Computed values

HCl attack on a Sc(OH)F(H2O)-OSc(OH)2(H2O) cluster representing Sc2O3 with Sc–O bond rupture in aqueous medium, 3 additional explicit water molecules, 1 M pre-associated etchant, alternative to the lowest pathway found, incoming group binds to the metal first; ωB97M-V/SMD//B3LYP-D4 (remark: this method missed its lab check; the vibrations don't confirm a saddle; the metal has fewer neighbors than in many solids, so may react far more easily than its film; the metal may hold too few waters; ωB97M-V's barriers on metals are below measured ones; forms with a further bridge, which can be much lower, were left out); effective activation Gibbs energy at 25 °C (maximum rise above the lowest preceding minimum, reactants included) 64.8 kJ mol⁻¹
ZnO, nitrogen in an interstitial position, total magnetic moment 2 μB for q = +1 and 1 μB for q = 0; hybrid DFT (HSE06); transition level ε(0/+) measured from the VBM 2.01 eV; transition level ε(0/+) measured down from the CBM 0.54 eV
cubic diamond (C), cobalt in an interstitial position; r2SCAN with HSE06 band edges (remark: a lower state may be missing; a further charge may be stable); most positive stable charge 1 e; lower limit of the stable charge states -1 e
pseudomorphic Ru on TiN(111), θ_O = 1 ML on the sites of the next N plane, 2 ML film; r2SCAN+rVV10 (remark: an idealized termination); work function 4.52 eV; shortest distance between the first layer and substrate O atoms 2.09 Å; mean Bader charge per first-layer atom 0.28 e; magnitude of the topmost atomic layer's Hirshfeld magnetic moment per atom (spin only) 0.00 μ_B; d-band centre of the outermost atomic layer, referenced to the Fermi energy -1.53 eV
gas-phase reaction [InCl2(NEtMe)]2 → 2 InCl2(NEtMe); a collision-limit estimate on r2SCAN-D4//PBE0-D3(BJ) (remark: not checked against measurements); upper limit of log10 k∞ (k∞ in s⁻¹) at 200 °C -5.9; upper limit of log10 k∞ (k∞ in s⁻¹) at 300 °C -1.2; upper limit of log10 k∞ (k∞ in s⁻¹) at 400 °C 2.0
α-PbO2-type TiO2 with 2 Si for Ti in 8 formula units, one quasi-random cell, stress-free, space group Pc; HSE06 on r2SCAN+rVV10 geometries (remark: not checked against measurements; the α-PbO2-type cell's phonons weren't tested); calculated band gap E_g 4.0 eV
reaction TiCpCl3(g) + 12 Al(CH3)2Cl(g) → Al3Ti(s) + 6 Al(CH3)Cl2(g) + 3 AlCl(g) + 5/2 C2H2(g) + 18 CH3(g); r2SCAN+rVV10//rev-vdW-DF2 (remark: this method missed its lab check, putting depositions too far uphill); ΔE_rxn (electronic) 41.49 eV; ΔG_rxn (200 °C, each gas at 1 bar) 28.95 eV; ΔG_rxn (300 °C, each gas at 1 bar) 26.74 eV; ΔG_rxn (400 °C, each gas at 1 bar) 24.55 eV
dehydrated a-SiO2 (strained, exposed Si sites, 1.4 free OH nm⁻²), C atom (in C2H3O2; bonded to 3 H and C) of reacted acetic acid (split into C2H3O2 (on Si) and H (on O)), adsorption density 0.69 nm⁻²; HSE06 ΔSCF on r2SCAN+rVV10 geometries (remark: not checked against measurements; one small patch, and a learned potential made the glass; the surface is metastable, as it has a lower form; other products may be lower); C 1s binding energy shift relative to C bonded to 3 H and C in gas-phase AcOH 0.02 eV
one Sn atom on defect-free freestanding single-layer GaSe; r2SCAN+rVV10 (remark: not checked against measurements; may not be converged; assumes that the spin changes freely); trans-sheet penetration energy barrier measured from the as-landed position 1.36 eV
adsorbed CH3C(CH)NCHCHNC(CH)CH3 on Al/Ni-terminated NiAl(110); r2SCAN+rVV10//rev-vdW-DF2 (remark: the same calculation in rev-vdW-DF2 missed its lab check); formation energy (gas-phase references: CH4, NH3, H2) 9.82 eV
dissociative (e,2e) reaction of gas-phase BH2(CF3) leading to neutral BH(CF3) and the H⁺ ion; r2SCAN-D4//ωB97X-D3(BJ) (remark: not checked against measurements); thermochemical onset at 0 K 17.95 eV
CH2C(O)O on Mo(321); optB88-vdW//rev-vdW-DF2 (remark: the same calculation in rev-vdW-DF2 missed its lab check); formation energy (gas-phase references: CH4, H2O, H2) 0.28 eV
Si–N scission by OH⁻(aq) at Si(NH2)2-NH in cyclo-Si(NH2)2NH(SiH2NH)2 (Si3N4 cluster model), 3 additional explicit water molecules, 1 M etchant, associative mechanism; r2SCAN-D4/SMD//B3LYP-D4 (remark: this method missed its lab check; in ωB97M-V/SMD it lies below a neighboring minimum, so is no barrier from that side); free energy of the H-transfer transition state TS3 relative to the isolated reactants at 25 °C 46.7 kJ mol⁻¹
bilayer of α-In2Se3 (fourfold side up) on α-In2Se3 (fourfold side down) in AbBcA AcBbA stacking, compressive normal stress of 8 GPa across the layers, letters run bottom to top, capital letters denote anions; rev-vdW-DF2 (remark: not checked against measurements; rough, as the gap is nearly or fully closed; a layer's own planes slip at some shifts, so it may keep its form only by symmetry; the stacking is a saddle in r2SCAN+rVV10 once the layers' own planes may shear; sensitive to the choice of valence shells); energy (enthalpy) relative to AbBcA BaCcB stacking 701.51 meV per unit cell; interlayer distance between facing atomic planes 3.111 Å
Pca2_1 ZrO2 (001) slab in vacuum (4 cation layers), polar c axis, 1 O²⁻ moved from the negative face to the positive face per 1×2 surface supercell of 53 Å²; r2SCAN on r2SCAN+rVV10 geometries (remark: not checked against measurements; it may have no barrier to the lower form; only metastable); surface energy σ (mean of both faces) 1.9 J/m^2; E_rel (reference: bulk monoclinic P21/c) 829.6 meV per cation; difference in vacuum energy level, positively poled face minus negatively poled face -0.87 eV
Zr-doped SrTiO3 perovskite (3 Zr replacing Ti per 8 f.u.), one special quasirandom structure, stress-free, space group P1, pseudo-cubic axes ordered a ≤ b ≤ c; PBEsol on r2SCAN+rVV10 geometries (remark: not checked against measurements); mean Z*_aa(Sr) 2.51 e; average Born effective charge of Sr along the b axis 2.51 e; mean strontium Born dynamical charge along c 2.58 e; mean Z*_aa(Zr) 6.19 e; average Born effective charge of Zr along the b axis 6.21 e; mean zirconium Born dynamical charge along c 6.52 e
amorphous In-Ga oxide (In:Ga = 1:2), Ga atom (bonded to 5 O at 1.80 to 2.34 Å), defect-free, quenched sample 2; LAK on r2SCAN geometries (remark: such values missed their lab check; a learned potential made the glass; the sign means little, as η is near 1); C_Q (e²qQ/h) of ⁷¹Ga 24.1 MHz
gas-phase insertion MoH2Cp2 + SiF2 → MoH(SiHF2)Cp2; PW6B95-D3(BJ)//ωB97X-D3(BJ) (remark: the same calculation in ωB97M-V missed its lab check on transition metals' reaction enthalpies); enthalpy of reaction at 298 K -202.6 kJ mol⁻¹
gaseous Si(NMe2)3(OiPr)⁺, doublet, cation of: tris(dimethylamino)(isopropoxy)silane; ωB97X-D3(BJ); minimum Si–N distance between central atom and ligand 1.676 Å; longest Si–N distance from the central atom to a ligand 1.771 Å; Si-O internuclear distance 1.610 Å; minimum bond angle θ(N–Si–N) 96 °; maximum bond angle θ(N-Si-N) 112 °; N-Si-O bond angle (min.) 104 °
4H-SiC (space group P6_3mc), antisite carbon on the silicon sublattice, 4H polytype, charge 0, C3v symmetry, local vibrational mode: the highest of 3, mostly of atoms other than the defect's C, in a phonon gap; DFT (r2SCAN) (remark: its lab check passed, but had no case like this); harmonic wavenumber ν̃ 718 1/cm
the gas-phase dissociative ionization e⁻ + CF3OCF3 → CF3OCF2⁺ + F + 2 e⁻, parent molecule: bis(trifluoromethyl) ether; r2SCAN-D4//ωB97X-D3(BJ); thermochemical onset at 0 K 13.38 eV
reaction Ir(Me-amd)(CO)* → Ir(Me-amd)* + CO* on Al/Ir-terminated IrAl(110), Me-amd: N,N'-dimethylacetamidinate; r2SCAN+rVV10//rev-vdW-DF2 (remark: this method puts whole depositions too far uphill); ΔE_r (each adsorbed species calculated separately) 0.56 eV
gas-phase ion-pair formation e⁻ + CF3CH=CHF → CF3⁻ + CHF=CH⁺ (rearranged) + e⁻, parent molecule: (E)-1,3,3,3-tetrafluoropropene; CCSD(T)//ωB97X-D3(BJ) (remark: not checked against measurements); thermochemical onset at 0 K 11.73 eV
amorphous 5:1:3 indium-gallium-zinc oxide, O atom (bonded to 3 In and 1 Zn; 3.43 Å from the defect) at an O vacancy (charge 0; the missing O was bonded to 3 In; nearest metals In at 2.0 Å, Zn at 2.2 Å, In at 2.4 Å, In at 2.5 Å and In at 2.9 Å); LAK on r2SCAN geometries (remark: such values missed their lab check; a learned potential made the glass; the structure isn't a minimum in HSE06; it may ionize in a larger cell); C_Q (e²qQ/h) of ¹⁷O 1.19 MHz
gaseous i-C3F7, name: heptafluoroisopropyl radical; ωB97M-V//ωB97X-D3(BJ); positive-ion energy change on relaxing from the neutral's geometry -0.87 eV; anion relaxation energy (E_relaxed − E_neutral geometry) -0.93 eV
Cu adatom on bare MgO(100); r2SCAN+rVV10 (remark: this method missed its lab check on metal adatoms); energy of adsorption from the free atom (negative for stable adsorption) -1.364 eV
dissociative (e,2e) reaction of gas-phase YOCl leading to neutral YO and the Cl⁺ ion; B2GP-PLYP-D3(BJ)//ωB97X-D3(BJ) (remark: not checked against measurements); thermochemical onset at 0 K 17.55 eV
an isolated pair of neutral Se and Zr atoms, lowest electronic state found, spin-unrestricted; scalar-relativistic r2SCAN; ⟨S²⟩(R = 2.2 Å) 2.02
hydrogen-passivated Si0.5Ge0.5(100)-(2×1) surface with a single H on every dimer atom, reaction Si-H* + SiMe3(NMe2) → Si-NMe2* + SiHMe3 (SiMe3(NMe2) = (dimethylamino)trimethylsilane), surface cell area 1.22 nm², p = 10 Pa; transition-state theory on rev-vdW-DF2//r2SCAN+rVV10 (remark: this method missed its lab check on sticking probabilities; one random arrangement of the alloy; with estimated vibrations); log10 of the net rate per site in s⁻¹ at 150 °C, ignoring competing reactions -13.2; log10 of the net rate per site in s⁻¹ at 250 °C, ignoring competing reactions -11.0; log10 of the net rate per site in s⁻¹ at 350 °C, ignoring competing reactions -9.5; log10 of the net rate per site in s⁻¹ at 450 °C, ignoring competing reactions -8.4
alpha-Al2O3 (space group R-3c), P on Al's site, net spin 1 μB at charge +1 and 0 μB at charge 0; DD-r2SCAN (remark: one charge is never the lowest (negative U)); generalized coordinate change ΔQ, charge states +1/0 1.70 amu^½ Å; peak atomic displacement for the +1/0 charge-state pair 0.14 Å
clean (110) facet of W, reaction [C8H20NSi]* + HfCl4 → Cl* + [C8H20NSi]HfCl3* at a full inhibitor layer of butyl(dimethylamino)dimethylsilane (bound by SiMe2(nBu)(NMe2) → SiC8H20N* + ½ H2; 2.0 per nm²), surface cell area 1.48 nm², p = 10 Pa; transition-state theory on r2SCAN+rVV10 (remark: not checked against measurements; from a constrained structure, not a true saddle; with estimated vibrations); log10 of the first-order pre-exponential factor for reaction of the adsorbed species in s⁻¹ at 250 °C 11.8; log k (base 10, k in s⁻¹) for the surface reaction from the adsorbed state at 250 °C 2.0
V2AlC (space group P63/mmc), Ru on V's site; optB86b-vdW on r2SCAN geometries (remark: not checked against measurements); defect formation energy of dissolved Ru, chemical potentials fixed by bulk Ru and bulk V 1.14 eV